Computed values

[r²SCAN] rhombohedral SrPdCuAl [R3m, No. 160]: imaginary part of the interband dielectric function at 0.5 eV = 31, imaginary part of the interband dielectric function at 0.75 eV = 15, imaginary part of the interband dielectric function at 1 eV = 10, imaginary part of the interband dielectric function at 1.25 eV = 14, imaginary part of the interband dielectric function at 1.5 eV = 7.1, imaginary part of the interband dielectric function at 2 eV = 4.4
[r²SCAN] Ge(SO4)2 [R3]: valence-band hole effective mass within the ab plane = 16 m_e, hole effective mass along the c axis = 11 m_e
[r²SCAN] orthorhombic Ca2RhPtZn [Imm2, No. 44]: EFG Vzz (Ca) = -2.90 ×10²¹ V/m², η of the EFG at Ca = 0.74, Ca quadrupolar coupling magnitude = 2.86 MHz, highest ν_NQR(Ca) = 0.577 MHz, EFG Vzz (Rh) = -12.6 ×10²¹ V/m², η of the EFG at Rh = 0.46
[r²SCAN] rhombohedral BaSrCa2Au4 [R-3m, No. 166]: colour parameter L* = 74, CIELAB a* = 12, b* coordinate in CIELAB colour space = 21, C* (CIELAB color) = 24
[r²SCAN] hexagonal Sc5Bi3S [P63/mcm, No. 193]: E_f = -1.05 eV atom⁻¹
[r²SCAN] Mn2PdAu2 [C2/m]: E_f = -0.37 eV atom⁻¹
[r2SCAN+rVV10] Bi [Cmcm]: density of electronic states at εF = 0.37 per eV per atom
[r2SCAN+rVV10] monoclinic Rb2YNpTe4 [P2/m, No. 10]: V/N = 37.8 Å3/atom